Simulation summary

| Compound | Space group | Method | DOS near EF (about ±0.4 eV) [states/eV per atom] |
|---|---|---|---|
| TaZrN2 | P-6 | LAK | 0.360 |